First-principles data

[r2SCAN] LiTaO3 (R3c, rhombohedral), LiNbO3-type structure, in shear on (0001) along [1-100], other stresses relaxed: ρv² of the slowest elastic wave under 12.2% shear strain = 21.5 GPa
[r2SCAN] MgO (Fm-3m), in tension along [110], other stresses relaxed (remark: past the first instability in r2SCAN): effective elastic modulus of the slowest sound wave at tensile strain ε = 17.5% = -1.7 GPa, effective elastic modulus of the slowest sound wave at tensile strain ε = 20% = -10.6 GPa, effective elastic modulus of the slowest sound wave at tensile strain ε = 22.5% = -18.1 GPa
[r2SCAN] Ir (Fm-3m, cubic), under a constant hydrostatic tension of 2 GPa, in shear on (111) along [11-2], other stresses relaxed, stress and strain counted from the hydrostatic state: ρv² of the slowest elastic wave under 7% shear strain = 145.4 GPa, ρv² of the slowest elastic wave under 10.5% shear strain = 94.4 GPa
[r2SCAN] CaF2 (Fm-3m, cubic), fluorite-type structure, in shear on (111) along [11-2], other stresses relaxed (remark: past the first instability in r2SCAN): ρv² of the slowest elastic wave under 17.5% shear strain = 11.0 GPa, ρv² of the slowest elastic wave under 21% shear strain = 2.5 GPa, ρv² of the slowest elastic wave under 24.5% shear strain = -9.3 GPa